Computed values

Compound  Case  Functional  Remark  Result
wurtzite-phase Al0.67Sc0.33N(0001) layer between two aluminum (111) contacts held at the same potential  8 cation planes thick, ordered alloy with zigzag chains of the rarer cation, fcc Al strained to fit the film, abrupt single-domain model, polarized from bottom to top, with one N vacancy in the layer of cation plane 5 from the bottom, one per 55 Å², neutral cell, planes counted from the interface that the polarization points away from  r²SCAN+rVV10  not checked against measurements; an electrode reconstructed  density of states at the Fermi level in cation plane 1 0.046 per eV per cation; density of states at the Fermi level in cation plane 2 0.0061 per eV per cation; density of states at the Fermi level in cation plane 3 0.0026 per eV per cation; density of states at the Fermi level in cation plane 4 0.0038 per eV per cation; density of states at the Fermi level in cation plane 5 0.020 per eV per cation; density of states at the Fermi level in cation plane 6 0.0017 per eV per cation
tetragonal P4mm PbZr0.5Ti0.5O3(001) slab between two TiN(001) contacts held at the same potential  17 cation planes thick, ending in (Zr,Ti)O2, ordered alloy, rock-salt TiN strained to fit the film, abrupt single-domain model, planes counted from the interface that the polarization points away from  r²SCAN+rVV10  not checked against measurements; the electrode is strained by up to 5.5%  density of states at the Fermi level in cation plane 1 0.035 per eV per cation; density of states at the Fermi level in cation plane 2 0.0014 per eV per cation; density of states at the Fermi level in cation plane 3 0.00077 per eV per cation; density of states at the Fermi level in cation plane 4 0.00019 per eV per cation; density of states at the Fermi level in cation plane 5 0.0040 per eV per cation; density of states at the Fermi level in cation plane 6 0.00073 per eV per cation
metal-ferroelectric-metal stack of (111)-oriented Pca2_1 Hf0.5Zr0.5O2 and Pt(111) electrodes at zero bias  6 cation planes thick, ordered alloy, fcc Pt strained to fit the film, abrupt single-domain model, polarization counted from cubic fluorite, with 1 O removed for each outermost cation at its top interface, polarized toward the top interface, planes counted from the interface that the polarization points away from  r²SCAN+rVV10  not checked against measurements; an electrode reconstructed; the film became polar in the plane at an interface  density of states at the Fermi level in cation plane 1 0.033 per eV per cation; density of states at the Fermi level in cation plane 2 0.0020 per eV per cation; density of states at the Fermi level in cation plane 3 0.00013 per eV per cation; density of states at the Fermi level in cation plane 4 0.00028 per eV per cation; density of states at the Fermi level in cation plane 5 0.0068 per eV per cation; density of states at the Fermi level in cation plane 6 0.12 per eV per cation
wurtzite-phase Al0.67Sc0.33N(0001) layer between two molybdenum (110) contacts held at the same potential  8 cation planes thick, ordered alloy with zigzag chains of the rarer cation, bcc Mo strained to fit the film, abrupt single-domain model, polarized from bottom to top, with one N moved from the film's outermost layer into the electrode at the bottom interface, one per 83 Å², neutral cell, planes counted from the interface that the polarization points away from  r²SCAN+rVV10  not checked against measurements  density of states at the Fermi level in cation plane 1 0.046 per eV per cation; density of states at the Fermi level in cation plane 2 0.0052 per eV per cation; density of states at the Fermi level in cation plane 3 0.00056 per eV per cation; density of states at the Fermi level in cation plane 4 9.7e-05 per eV per cation; density of states at the Fermi level in cation plane 5 0.00025 per eV per cation; density of states at the Fermi level in cation plane 6 0.0013 per eV per cation
(001)-oriented polar orthorhombic HfO2 (space group Pca2_1) between short-circuited titanium-terminated TiN(111) electrodes  8 cation planes thick, rock-salt TiN strained to fit the film, abrupt single-domain model, polarization counted from cubic fluorite, with 1/2 O removed for each outermost cation at its top interface, polarized toward the top interface, planes counted from the interface that the polarization points away from  r²SCAN+rVV10  not checked against measurements  density of states at the Fermi level in cation plane 1 0.24 per eV per cation; density of states at the Fermi level in cation plane 2 0.013 per eV per cation; density of states at the Fermi level in cation plane 3 0.0018 per eV per cation; density of states at the Fermi level in cation plane 4 0.00050 per eV per cation; density of states at the Fermi level in cation plane 5 0.0031 per eV per cation; density of states at the Fermi level in cation plane 6 0.036 per eV per cation
a shorted capacitor of polar (Pca21) ZrO2 (001) between Ti-ended TiC(111) electrodes  8 cation planes thick, rock-salt TiC strained to fit the film, abrupt single-domain model, polarization counted from cubic fluorite, planes counted from the interface that the polarization points away from  r²SCAN+rVV10  not checked against measurements; the film became distorted at an interface  density of states at the Fermi level in cation plane 1 0.19 per eV per cation; density of states at the Fermi level in cation plane 2 0.026 per eV per cation; density of states at the Fermi level in cation plane 3 0.0047 per eV per cation; density of states at the Fermi level in cation plane 4 0.0020 per eV per cation; density of states at the Fermi level in cation plane 5 0.0065 per eV per cation; density of states at the Fermi level in cation plane 6 0.071 per eV per cation
a shorted capacitor of polar (Pca21) Hf0.5Zr0.5O2 (111) between Ru(0001) electrodes  6 cation planes thick, ordered alloy, hcp Ru strained to fit the film, abrupt single-domain model, polarization counted from cubic fluorite, with Mg in place of all the outermost cations and 1 O removed for each outermost cation at its top interface, polarized away from the top interface, planes counted from the interface that the polarization points away from  r²SCAN+rVV10  not checked against measurements  density of states at the Fermi level in cation plane 1 0.014 per eV per cation; density of states at the Fermi level in cation plane 2 0.0072 per eV per cation; density of states at the Fermi level in cation plane 3 0.00032 per eV per cation; density of states at the Fermi level in cation plane 4 0.00030 per eV per cation; density of states at the Fermi level in cation plane 5 0.0054 per eV per cation; density of states at the Fermi level in cation plane 6 0.12 per eV per cation
a shorted capacitor of polar (Pca21) Hf0.5Zr0.5O2 (001) between Ni(001) electrodes  4 cation planes thick, ordered alloy, fcc Ni strained to fit the film, abrupt single-domain model, polarization counted from cubic fluorite, planes counted from the interface that the polarization points away from  r²SCAN+rVV10  not checked against measurements  density of states at the Fermi level in cation plane 1 0.036 per eV per cation; density of states at the Fermi level in cation plane 2 0.0025 per eV per cation; density of states at the Fermi level in cation plane 3 0.0045 per eV per cation; density of states at the Fermi level in cation plane 4 0.072 per eV per cation